Simulation summary

At the ωB97M-V//ωB97X-D3(BJ) level, the gas-phase dissociative ionization e⁻ + WCl3Br2 → WCl3Br + Br⁺ + 2 e⁻ (remark: not checked against measurements) shows a thermochemical threshold energy at 0 K of 13.60 eV.

At the r2SCAN-D4//ωB97X-D3(BJ) level, the gas-phase ion-pair formation e⁻ + ZrF4(py) → ZrF3(py)⁺ + F⁻ + e⁻ (py: pyridine) (remark: not checked against measurements) shows a thermochemical threshold energy at 0 K of 8.82 eV.

According to r2SCAN-D4//ωB97X-D3(BJ), the electron-attachment-induced fragmentation of vapor-phase POBr into PO⁻ and neutral Br (remark: not checked against measurements) has a thermochemical threshold energy at 0 K of 1.92 eV.

At the r2SCAN-D4//ωB97X-D3(BJ) level, the electron-attachment-induced fragmentation of vapor-phase WO2F into WOF⁻ and neutral O (remark: not checked against measurements; a ground state's spin is unsure) shows a thermochemical threshold energy at 0 K of 5.92 eV.

According to r2SCAN-D4//ωB97X-D3(BJ), gas-phase dissociative attachment (e + Sn(O2CH) → O2CH + Sn⁻) (remark: not checked against measurements) has a thermochemical threshold energy at 0 K of 2.58 eV.

According to PBE0-D3(BJ)//ωB97X-D3(BJ), the gas-phase dissociative ionization e⁻ + CH2FCF3 → CF3 + CH2F⁺ + 2 e⁻ (parent molecule: 1,1,1,2-tetrafluoroethane) has a thermochemical threshold energy at 0 K of 13.12 eV.

According to ωB97M-V//ωB97X-D3(BJ), the gas-phase dissociative ionization e⁻ + B(allyl)Cl2 → BCl2⁺ + allyl + 2 e⁻ (remark: not checked against measurements) has a thermochemical threshold energy at 0 K of 11.09 eV.

At the CCSD(T)//ωB97X-D3(BJ) level, the electron-impact fragmentation of GeH(OH)2 gas into the cation Ge(OH)2⁺ and the atomic anion H⁻ (remark: not checked against measurements) shows a thermochemical threshold energy at 0 K of 10.12 eV.